Simulation summary

A Hf atom (bonded to 6 O at 2.04 to 2.24 Å; 3.4 Å from the defect's centre; at the interface) at an O vacancy with added N (charge +3; spin moment 2 μB; 0.1 Å into the amorphous HfO2 from the interface) in a stack of amorphous HfO2 on an amorphous InGa3Zn2O8 substrate was studied in PBEsol ΔSCF on HSE06 geometries (remark: atoms' shifts narrowly missed their lab check; one small model of the interface; includes a wider rearrangement of the stack; atoms move off their sites; the frozen core made Hf's shifts 21% too large in test molecules), where its Hf 4f initial-state shift with respect to the average binding energy in the interior of the amorphous HfO2 without the defect equals 0.28 eV and its ΔBE(Hf 4f), final-state component, w.r.t. avg. BE inside defect-free a-HfO2 equals -0.03 eV.